{"compound": "a-InGaO (In:Ga = 1:1)", "system": "Ga atom (bonded to 4 O; 3.35 Å from the defect) at an O vacancy with one H 2.1 Å away (charge -1; as H on metal; the missing O was bonded to 3 Ga; the metals nearest to the vacant site are Ga at 1.7 Å, In at 1.7 Å, Ga at 2.7 Å, Ga at 3.3 Å and Ga at 3.4 Å)", "method": "r2SCAN", "remark": "such values missed their lab check; a learned potential made the glass; metals trap two of the electrons, and in HSE06 such forms are almost never as stable as charge +1; includes a lasting rearrangement of the glass", "quadrupole coupling C_Q of ⁷¹Ga [MHz]": 22.5, "field-gradient asymmetry η": 0.64}
{"compound": "PH3 adsorbed on α-cristobalite SiO2(101) with 4.9 Si-H per nm²", "system": "coverage 0.61 per nm², intact", "method": "r2SCAN+rVV10", "net Bader charge on the adsorbate [e]": 0.01, "vacuum level shift on adsorption [eV]": 0.05}
{"compound": "β-Ga₂O₃", "space_group": "C2/m, monoclinic", "system": "Cl-N pair (Cl_O–N_O), charge +1, spin 1/2, on the O site with 3 Ga at a mean 1.91 Å and the O site with 3 Ga at a mean 1.87 Å, about C1 symmetry, nucleus: Ga with 4 O at 1.82 to 1.88 Å, 3.4 Å from the atom with the most spin", "method": "HSE06", "remark": "the isotropic part lacks core polarization", "principal ⁶⁹Ga hyperfine value (smallest in size) [MHz]": -6.15, "principal ⁶⁹Ga hyperfine value (middle in size) [MHz]": -7.27, "principal ⁶⁹Ga hyperfine value (largest in size) [MHz]": -7.35}
{"compound": "solution-phase oxidation by HO₂⁻ of the Si–Ge linkage in Si(OH)₃–Ge(SiH₃)₃ (a cluster mimicking SiGe, with water as solvent)", "system": "microsolvated by 3 additional H2O, etchant at 1 M, multistep oxidative route, not the lowest identified", "method": "PBE0-D3(BJ)/SMD//B3LYP-D4", "remark": "this method missed its lab check; ωB97M-V's barriers for Ge and SiGe are far above those from measured etch rates", "Gibbs energy barrier at 25 °C (largest rise from the reactants or any minimum reached first) [kJ/mol]": 49.4}
{"compound": "diamond-cubic Ge", "space_group": "Fd-3m, cubic", "system": "N-O pair (N_Ge–Oᵢ), spin magnetic moments of 0 and 1 μB in charge states +1 and 0, respectively", "method": "r2SCAN", "remark": "depends on the cell's size; such barriers missed their lab check, and real ones can be far lower", "classical capture barrier from the configuration-coordinate curves (hole capture at charge 0) [eV]": 0.09}
{"compound": "Ge vacancy near the interface of HfO₂/SiO₂ on Si₀.₇₅Ge₀.₂₅(001) pseudomorphically strained to Si", "system": "IF 4, lower (001) Si₀.₇₅Ge₀.₂₅ face against SiO₂, depth 3.1 Å in Si₀.₇₅Ge₀.₂₅, NN: 2 Ge, 2 Si", "method": "r2SCAN", "remark": "one site in one model; not converged with the cell's size; the same calculation in HSE06 missed its lab check", "transition level above valence band of Si0.75Ge0.25 (0/-1) [eV]": 0.18, "transition level above valence band of Si0.75Ge0.25 (-1/-2) [eV]": 0.43}
{"compound": "gaseous Ti(NEtMe)", "system": "name: (ethylmethylamido)titanium", "method": "G0W0@ωB97X-D3(BJ)//ωB97X-D3(BJ)", "remark": "not checked against measurements; a ground state's spin is unsure", "binding energy of occupied level 1 (counted from the highest, with levels of like energy grouped) [eV]": 6.1, "binding energy of occupied level 2 (counted from the highest, with levels of like energy grouped) [eV]": 6.6, "binding energy of occupied level 3 (counted from the highest, with levels of like energy grouped) [eV]": 7.1, "binding energy of occupied level 4 (counted from the highest, with levels of like energy grouped) [eV]": 8.0, "binding energy of occupied level 5 (counted from the highest, with levels of like energy grouped) [eV]": 10.7, "binding energy of occupied level 6 (counted from the highest, with levels of like energy grouped) [eV]": 12.3}
{"compound": "2H-stacked WS₂ (P63/mmc) in which antimony substitutes for 2.08% of the sulfur atoms (impurity density 7.7×10²⁰ cm⁻³)", "system": "periodically doped bulk layered solid, neutral dopants, cell held at the pristine r2SCAN+rVV10 size and shape, no spin-orbit interaction", "method": "HSE06 on r2SCAN+rVV10 geometries", "remark": "this method missed its lab check", "optical effective mass of the holes [m_e]": 0.828, "unscreened plasma energy [eV]": 1.13}
{"compound": "aqueous cleavage of the Si-B bond of SiH2(OH)-BH3⁻ (a cluster model of boron-doped silicon) by F⁻ with NH4⁺", "system": "extra explicit H2O: 3, etchant: 1 mol/L, preassociated, pathway: direct, no adduct", "method": "PBE0-D3(BJ)/SMD//B3LYP-D4", "remark": "this method missed its lab check; the change with temperature is unreliable", "log10 of the Eyring rate per bond in s⁻¹ (80 °C, 1 mol/L of preassociated etchant)": -5.9}
{"compound": "CuAl₂", "space_group": "I4/mcm, tetragonal", "system": "freestanding 1.1 nm (100) film, 11-atomic-layer slab with two Al-terminated surfaces, each cleaved 1.09 Å above the underlying Al layer, top side carrying an ordered H adlayer of 3.5 × 10¹⁴ atoms/cm²", "method": "RPBE on rescaled r2SCAN geometries", "remark": "not checked against measurements; partly reconstructed from the ideal cut", "adsorption energy per H atom (against ½ H2, negative if bound, without zero-point energy) [eV]": -0.18}
{"compound": "Al4Sb3As", "space_group": "P-43m", "system": "K on Al's site, an ordered alloy", "method": "r2SCAN+rVV10", "remark": "this charge state isn't settled", "distance from the K atom to its nearest neighbour, As (charge 0) [Å]": 2.97, "displacement of the K atom from the lattice site (charge 0) [Å]": 1.00}
{"compound": "m-HfO₂", "system": "La-Zr pair (La_Hf–Zr_Hf), charge +2, spin 3/2, about C1 symmetry, nucleus: O with 3 Hf at 2.13 to 2.28 Å and 1 O at 2.37 Å, with the most spin", "method": "PBEsol on HSE06 geometries", "isotropic ¹⁷O hyperfine coupling a [MHz]": -6.47, "axial ¹⁷O hyperfine coupling b (A∥ = a + 2b) [MHz]": -24.5, "quadrupole coupling eQVzz/h of ¹⁷O [MHz]": -7.75, "net spin on the atom (in its Voronoi cell) [electrons]": 0.503}
{"compound": "InGaZnO₄", "space_group": "P2/m, monoclinic", "system": "W-vacancy pair (W_In–Va_Ga), Ga and Zn ordered in rows, charge -1, spin 1/2, on the In site with 6 O at a mean 2.19 Å, about C1 symmetry, nucleus: Ga with 5 O at 1.85 to 2.15 Å, 3.67 Å from the atom with the most spin", "method": "HSE06", "remark": "sensitive to the k-mesh; the isotropic part lacks core polarization", "isotropic ⁶⁹Ga hyperfine coupling a [MHz]": 26.8, "axial ⁶⁹Ga hyperfine coupling b (A∥ = a + 2b) [MHz]": 1.19}
{"compound": "gaseous tBuOH", "system": "name: tert-butanol", "method": "binary-encounter-Bethe (BEB) theory on G0W0 levels//ωB97X-D3(BJ)", "remark": "not checked against measurements", "total electron-impact ionization cross section at 12 eV [Å²]": 0.139, "total electron-impact ionization cross section at 15 eV [Å²]": 1.16, "total electron-impact ionization cross section at 20 eV [Å²]": 4.10, "total electron-impact ionization cross section at 30 eV [Å²]": 8.62, "total electron-impact ionization cross section at 50 eV [Å²]": 12.5, "total electron-impact ionization cross section at 70 eV [Å²]": 13.4}
{"compound": "gaseous As(NEt2)2(OH)", "system": "name: bis(diethylamino)(hydroxy)arsine", "method": "G0W0@ωB97X-D3(BJ)//ωB97X-D3(BJ)", "binding energy of occupied level 1 (counted from the highest, with levels of like energy grouped) [eV]": 8.0, "binding energy of occupied level 2 (counted from the highest, with levels of like energy grouped) [eV]": 8.7, "binding energy of occupied level 3 (counted from the highest, with levels of like energy grouped) [eV]": 10.2, "binding energy of occupied level 4 (counted from the highest, with levels of like energy grouped) [eV]": 10.9, "binding energy of occupied level 5 (counted from the highest, with levels of like energy grouped) [eV]": 11.8, "binding energy of occupied level 6 (counted from the highest, with levels of like energy grouped) [eV]": 12.1}
{"compound": "Ta₂AlC", "space_group": "P6₃/mmc, hexagonal", "system": "F bound to the Al vacancy, fluorine with 2 Al and 2 Ta in its coordination shell", "method": "r2SCAN+rVV10 on rescaled r2SCAN geometries", "remark": "not checked against measurements", "binding energy of interstitial F to the vacancy (positive if they attract, without zero-point energy) [eV]": 1.16, "binding energy of interstitial F to the vacancy (positive if they attract, with zero-point energy from r2SCAN) [eV]": 1.15}
{"compound": "a regular Hf-O bond near the interface of amorphous HfO2 on monolayer WS2", "system": "2.2 Å into the amorphous HfO2 from interface 1, total charge 0, reaction: Hf-O + HF → Hf-F + H-O", "method": "r2SCAN+rVV10", "remark": "one path at one site in one model; a doubtful saddle; no saddle lies above both ends; not checked against measurements", "reverse barrier [eV]": 1.31}
{"compound": "As vacancy near the pseudomorphic In₀.₅Ga₀.₅As/InP(001) interface", "system": "z = 0.8 Å into In₀.₅Ga₀.₅As, with z = 0 at interface 1, site surrounded by 1 Ga and 3 In nearest neighbours", "method": "HSE06", "remark": "one site in one model; this method missed its lab check", "effective correlation energy U (charge +2) [eV]": -0.47, "effective correlation energy U (charge +1) [eV]": 1.19, "effective correlation energy U (charge 0) [eV]": -0.12}
{"compound": "CsCl-type NiAl bicrystal with Mo-for-Ni substitution at its Σ5 (310)[001] symmetric tilt boundary", "system": "solute coverage of 1.29 nm⁻²", "method": "RPBE", "remark": "not checked against measurements", "segregation energy from the same sort of site in bulk NiAl (negative if bound) (most stable site) [eV]": -0.90}
{"compound": "cubic BN", "system": "substitutional vanadium on the B site, charge +2, atom: N with 3 B at 1.59 Å and 1 V at 1.75 Å, 1.7 Å from the defect", "method": "r2SCAN ΔSCF", "remark": "such values missed their lab check", "core-level N 1s binding-energy shift (relative to the perfect crystal) [eV]": 1.46, "initial-state part of the N 1s shift (relative to the perfect crystal) [eV]": 2.13, "final-state (screening) part of the N 1s shift (relative to the perfect crystal) [eV]": -0.67}
{"compound": "C interstitial near the amorphous SiO₂/amorphous InGaZnO₄ interface", "system": "1.4 Å into the amorphous InGaZnO4 from interface 2, bonded to 1 Ga + 2 O at charge +2, bonded to 2 O + 1 Zn at charge 0, Fermi level at the VBM of amorphous InGaZnO4, against graphite", "method": "HSE06", "remark": "one site in one model; includes a wider rearrangement of the stack; not checked against measurements", "formation energy (charge +1) [eV]": 0.50}
{"compound": "extra hydrogen atom in an interstitial position near the boundary between Al₂O₃ (amorphous) and MoS₂ (monolayer)", "system": "depth 0.1 Å in 1L-MoS₂ (from interface 2), 1 O neighbours at q = +1, 1 Al neighbours at q = -1", "method": "r2SCAN+rVV10", "remark": "one site in one model; a metastable level in HSE06; includes a wider rearrangement of the stack; not converged with the cell's size; the same calculation in HSE06 missed its lab check", "transition level above valence band of monolayer MoS2 (0/-1) [eV]": 1.51}
{"compound": "gaseous GeMeCl3", "system": "name: trichloro(methyl)germane", "method": "binary-encounter-Bethe (BEB) theory on G0W0 levels//ωB97X-D3(BJ)", "remark": "not checked against measurements", "electron-impact ionization rate coefficient (Maxwellian electrons, kT = 2 eV) [m³/s]": 2.5e-16, "electron-impact ionization rate coefficient (Maxwellian electrons, kT = 3 eV) [m³/s]": 2.6e-15, "electron-impact ionization rate coefficient (Maxwellian electrons, kT = 5 eV) [m³/s]": 2e-14, "electron-impact ionization rate coefficient (Maxwellian electrons, kT = 10 eV) [m³/s]": 1.1e-13}
{"compound": "(0001) surface of β-Si₃N₄ bearing 6.0 NH₂ and 6.0 NH per square nanometer", "system": "band of the rock of NH2 bonded to Hf (one mode per cell) at the reacting site before the step N-HfCl(NH2)2* + NH3 → N-Hf(NH2)3* + HCl (earlier: HfCl4 binds at N-H and loses Cl as HCl, then NH3 replaces the grafted group's Cl with NH2, releasing HCl (twice)), 1.5 nm² supercell", "method": "r2SCAN+rVV10", "remark": "not checked against measurements; less sure, as it couples to atoms that were held", "infrared intensity (per cell, field normal to the surface) [km/mol]": 4.1}
{"compound": "α-Al2O3", "space_group": "R-3c", "system": "C on Al's site next to La on Al's site, charge -2, spin 1/2, about C1 symmetry, nucleus: Al with 3 O at 1.80 to 1.88 Å and 1 C at 2.11 Å, 2.11 Å from the atom with the most spin", "method": "PBEsol on HSE06 geometries", "quadrupole coupling eQVzz/h of ²⁷Al [MHz]": 5.38, "net spin on the atom (in its Voronoi cell) [electrons]": 0.017}
{"compound": "zinc-blende InP", "space_group": "F-43m", "system": "Ti on In's site, net spin 0 μB at charge +1 and 1 μB at charge 0", "method": "DD-r2SCAN + one-dimensional multiphonon theory with HSE06 coupling", "remark": "depends on where the coupling is taken; such values missed their lab check badly, and real capture can be far faster", "direct multiphonon capture cross-section at 300 K (hole capture at charge 0) [cm²]": 1.6e-23}
{"compound": "wurtzite ZnO", "system": "Mg-Sn pair (Mg_Zn–Sn_Zn), charge +1, spin 1/2, about Cs symmetry, nucleus: O with 1 Mg at 1.96 Å and 3 Zn at 1.97 to 2.02 Å, 3.18 Å from the atom with the most spin", "method": "HSE06", "remark": "probably depends on the cell's size", "principal ¹⁷O hyperfine value (smallest in size) [MHz]": -23.0, "principal ¹⁷O hyperfine value (middle in size) [MHz]": -23.0, "principal ¹⁷O hyperfine value (largest in size) [MHz]": -26.6, "core-polarization part of the isotropic ¹⁷O hyperfine coupling [MHz]": 0.32}
{"compound": "a shorted capacitor of polar (Pca21) Hf0.5Zr0.5O2 (001) between Ti-ended TiN(111) electrodes", "system": "8 cation planes thick, ordered alloy, rock-salt TiN strained to fit the film, abrupt single-domain model, polarization counted from cubic fluorite, with Al in place of the metal of the electrode's first plane at its top interface, at the top electrode", "method": "PBEsol with a finer k-mesh on r2SCAN+rVV10 geometries", "remark": "the same calculation in r2SCAN+rVV10 missed its lab check; electrons in the film probably pin an interface's barrier; includes any change in the interface's bonding", "change in the electron barrier on polarization switching (pointing away from the electrode minus toward it) [eV]": 0.43}
{"compound": "gas-phase abstraction SiH(N(CH3)2)3 + H → Si(N(CH3)2)3 + H2", "method": "ωB97M-V//ωB97X-D3(BJ)", "Gibbs energy of reaction at 300 °C and 1 bar [kJ/mol]": -50.2, "Gibbs energy of reaction at 400 °C and 1 bar [kJ/mol]": -53.4}
{"compound": "Si₂H₆* → SiH₃SiH₂* + H* on Ir(211) precovered with 1.6 hfac nm⁻²", "system": "1.82 nm² cell, hfac: hexafluoroacetylacetonate", "method": "optB88-vdW//rev-vdW-DF2", "remark": "not checked against measurements; it may split as it lands; a bond is so stretched that an adsorbate may be little more than its pieces", "reaction energy (each species adsorbed separately) [eV]": -2.34}
{"compound": "4H-SiC", "space_group": "P63mc", "system": "Si on C's site next to interstitial N, in its lowest form at each charge", "method": "DD-r2SCAN", "remark": "the pair may not be bound; not checked against measurements", "lowest principal value of the elastic dipole (positive if it expands the crystal) (charge -1, Fermi level at the valence band top) [eV]": 30.7, "middle principal value of the elastic dipole (positive if it expands the crystal) (charge -1, Fermi level at the valence band top) [eV]": 34.2, "highest principal value of the elastic dipole (positive if it expands the crystal) (charge -1, Fermi level at the valence band top) [eV]": 49.7}
{"compound": "initially bare NiSi(010), in the setting Pnma, whose b is the shortest axis, after adsorbing 3.5 O per nm²", "system": "1.13 nm² cell", "method": "r2SCAN+rVV10", "remark": "a rebuilt layer, which a real surface needn't reach; the starting surface has a lower form", "mean Bader charge before the modification (surface Si bonded to 1 O of the added atoms) [e]": 0.29, "mean Bader charge after the modification (surface Si bonded to 1 O of the added atoms) [e]": 1.12, "mean length of the intact back bonds to Ni, Si before the modification (surface Si bonded to 1 O of the added atoms) [Å]": 2.365, "mean length of the intact back bonds to Ni, Si after the modification (surface Si bonded to 1 O of the added atoms) [Å]": 2.386}